Task: estimate the DFT-r2SCAN result for La₂Au₃Zn₆ (space group #189).
Answer: mean Bader basin volume (La) 22.1 Å³, mean Bader basin volume (Au) 26.2 Å³ and mean Bader basin volume (Zn) 16.3 Å³

Task: estimate the DFT-r2SCAN result for Y₅MgAl₃ (space group #193).
Answer: mean Bader basin volume (Y) 19.4 Å³, mean Bader basin volume (Mg) 17.7 Å³ and mean Bader basin volume (Al) 39.0 Å³

Task: estimate the r2SCAN+U+rVV10 result for FeZrI₆ (space group #162).
Answer: mean Bader basin volume (Fe) 12.8 Å³, mean Bader basin volume (Zr) 14.0 Å³ and mean Bader basin volume (I) 45.3 Å³

Task: estimate the DFT-r2SCAN result for Cs₂KIn₃F₁₂ (space group #166).
Answer: mean Bader basin volume (Cs) 40.2 Å³, mean Bader basin volume (K) 20.1 Å³, mean Bader basin volume (In) 11.2 Å³ and mean Bader basin volume (F) 17.5 Å³